Calculated properties

* C24H15BiF6O8S8 (P-1): SevenNet-l3i5+D3(BJ) (machine-learned potential) (remark: without LO-TO splitting) top optical phonon 3171 cm⁻¹
* Cu4 Ru3 Ta3 (P3m1, trigonal): PBEsol density of states within about 0.2 eV of the Fermi level 0.910 states/eV per atom